First-principles data

When X1-Gd$_2$O$_5$Si is calculated with r2SCAN, the shear modulus of elasticity is 58 GPa and the tensile modulus is 152 GPa.
When the (010) facet of Ge$_4$Hf$_5$ (Pnma) is calculated with the study of adsorption in HSE06+D4 (starting from r2SCAN's structures), the E$_{ads}$(H) from HSE06+D4 is -1.31 eV, the E$_{ads}$(N) from HSE06+D4 is -2.18 eV and the HSE06-D4 adsorption energy of H relative to that of N is 0.87 eV.
We ran r2SCAN on the (401) facet of Pd$_7$Sc (Cmmm) and found that its surface energy γ is 1.8 J m⁻².
When AlLaO$_5$Sr$_2$ (C2) is calculated with HSE06, the volume per atom is 14 Å³/atom.
When the (0001) facet of Bi$_3$K$_4$O$_{12}$Sb (R3) is calculated with r2SCAN (remark: may be polar), the surface energy γ is 0.9 J m⁻².
We ran r2SCAN on the (510) facet of N$_2$Ti$_5$ (C2/c) and found that its electron work function is 4.1 eV.
When the (101) facet of Cs$_4$F$_9$NaO$_3$SnW (Pm) is calculated with r2SCAN, the surface energy γ is 0.2 J m⁻².
We ran r2SCAN on the (211) surface of Mg4Ir7Si6 (Im-3m) and found that its electron work function is 4.3 eV.
When the (11$\bar{2}$1) facet of CaPd$_5$ (P6/mmm) is calculated with r2SCAN, the electron work function is 4.5 eV.
When orthorhombic BaGe$_2$ is calculated with r2SCAN, the shear modulus of elasticity is 19 GPa and the tensile modulus is 48 GPa.
We ran HSE06 on BeS$_3$Zn$_2$ (Cmc2$_1$) and found that its calculated band gap is 4.3 eV.
We ran r2SCAN+rVV10 on S$_{36}$W$_{19}$ (R3) and found that its total magnetic moment per atom is 0.0 μB per atom.
When CoZn3Ga (R-3m) is calculated with r2SCAN, the volume per atom is 16 Å³/atom.
When BiAsO3 (Pnma) is calculated with r2SCAN+rVV10, the formation energy from the elements is -1.3 eV atom⁻¹.
We ran r2SCAN+rVV10 on N$_3$NiTh$_2$ (Immm) and found that its largest atomic magnetic moment is 0.37 Bohr magnetons, its magnetisation μ$_{0M}$ is 0.00 T, its magnitude of the spin polarization at the Fermi level is 0.00 % and its energy change from FM to the most stable non-FM ordering is -14 meV per magnetic atom.
When the (100) facet of AsCoSb (P2$_1$/c) is calculated with r2SCAN (remark: on (100), next to Co and Sb), the H$_2$ dissociation barrier starting from the gas-phase molecule at the r2SCAN level is 0.12 eV, the activation barrier E$_a$ for H$_2$(ads) dissociation calculated with the r2SCAN functional is 0.45 eV, the r²SCAN transition state energy for dissociative chemisorption of H$_2$ is 0.12 eV and the r²SCAN co-adsorption energy of adjacent H$_2$ fragments is 0.09 eV.